DFT (r2SCAN) run on ScZrRhCu (F-43m), at 3 GPa finished: lattice parameter a = 6.458 Å, density ρ = 7.465 g cm⁻³, mean nearest-neighbour distance = 2.796 Å, minimum first-shell coordination distance d_min of Zr = 2.796 Å, maximum distance from Zr to its first-shell neighbors = 2.796 Å, relative volume change = -2.086 %
r2SCANh run on rhombohedral Mg2CdZnO4 (R-3m), pressure: 10 GPa finished: calculated minimum direct band gap = 3.530 eV
PBE0 run on tetragonal MgCuP (P4/nmm) (remark: doubtful: it includes the strain energy of another functional's geometry) finished: ΔE relative to F-43m = -23.15 meV/atom
DFT (LDA) run on tetragonal MgBi2 (I4_122) finished: bulk modulus K = 33 GPa
r2SCAN+D3(BJ)-ATM run on cubic K2LiAlH6 (Fm-3m), pressure: 4.5 GPa (remark: without LO-TO splitting) finished: ω_max(Γ) = 1636 cm^-1
AM05 run on TaNbN2 (Amm2) finished: mean atomic volume = 10.5 Å3/atom
hybrid DFT (HSE06) run on tetragonal Mg2Sc2Cu4B (I4/mmm) finished: formation energy from the elements = -0.01 eV/atom
PET-MAD-S 1.6 (machine-learned potential) run on Sc3AlN4 (C2/m), +0.75% biaxial strain in the (001) plane finished: mean atomic volume = 10.7 Å3/atom
DFT-PBEsol run on NaAgCd4Ga2Se8 (Pm) (remark: doubtful) finished: average ε∞ = 7.500, n∞ (orientational average) = 2.739
DSH run on rhombohedral Rb2InBiI6 (R3) finished: calculated minimum direct band gap = 1.318 eV
PBEsol+SOC run on cubic MnRh (Pm-3m), +2.4% biaxial strain parallel to (110), zero out-of-plane strain finished: average DOS within approximately ±0.2 eV of the Fermi level = 0.870 states/eV per atom, highest spin magnetic moment among all atomic sites = 3.512 Bohr magnetons, maximum absolute m_orb over all atomic sites = 0.026 Bohr magnetons; vs measured: unstrained MnRh (tetragonal CuAu (L1_0) type, P4/mmm): ordered moment = 2.3 μB (for Mn, 77 K, neutron diffraction)
SevenNet-l3i5 (machine-learned potential) run on monoclinic potassium dioxodithiomolybdate (C2/c) finished: lowest Γ-point phonon frequency excluding acoustic modes (imaginary reported as negative) = 41.01 cm^-1
DFT (r2SCAN) run on trigonal Be3PbS3Se (P3m1) (remark: without LO-TO splitting) finished: ω_max(Γ) = 534 cm^-1
DFT-PBEsol run on orthorhombic Rb2K2SeS (Pmn2_1), +1% biaxial strain parallel to (010), zero out-of-plane strain finished: static εr = 9.4
DFT (r2SCAN) run on hexagonal Hf3NbN4 (P-6m2) finished: phonon contribution to the basal-plane electrical resistivity at 300 K = 143.5 micro-ohm cm, e-ph resistivity at 300 K (I ∥ c) = 25.48 micro-ohm cm, λ = 0.815, electron mean free path at 300 K = 3.253 nm
PET-OMAD-S (machine-learned potential) run on tetragonal VWGe2Si2 (P4mm) finished: bulk modulus K = 176 GPa